Computed values

Calculations on a surface Ru atom (bonded to 9 Ru, and to N and Ta of the adsorbate; 0.2 Å above the adsorbate-free surface's top heavy atom; one of 3 alike) beside the adsorbed product of the step Ta(NMe2)5 → Ta(NMe2)4* + NMe2* on pristine Ru(0001) (adsorption density 0.99 nm⁻²) with RPBE ΔSCF on r2SCAN+rVV10 geometries (remark: its lab check passed, but had no case like this; the product may have lower forms) yield a core-level Ru 3d5/2 binding energy (from the Fermi level, calibrated to one measured line) of 279.82 eV and a core-level Ru 3d5/2 binding-energy shift (relative to the substrate's own line) of -0.17 eV.